First-principles data

Q: What does GGA-PBEsol give for orthorhombic CaHfO3 [Imma]?
A: The elastic-constant Debye temperature TD is 530.3 K.